Calculated properties

## lithium metathioborate (#122)
DFT-r2SCAN results
density ρ: 2.309 g cm⁻³
mean nearest-neighbour (NN) spacing: 2.057 angstrom
unit-cell parameter a: 5.361 angstrom
c-axis lattice parameter: 8.195 angstrom
average nearest-neighbor distance around S (CN = 2): 1.937 angstrom

## TaWAs₂ (#26), 1 + 1 superlattice
DFT-HSE06 results
atomic volume: 16.9 Å^3/atom